First-principles data

When RbCuH2F8 (space group C2/m) is calculated with r²SCAN, the E(VB) − E(VB−1) is 0.04 eV. When MgAu6In (space group Amm2) is calculated with r²SCAN, the gold 5d density of states at the Fermi energy per eV per gold atom is 0.079, the indium 5s density of states at the Fermi energy per eV per indium atom is 0.14 and the indium 5p density of states at the Fermi energy per eV per indium atom is 0.35.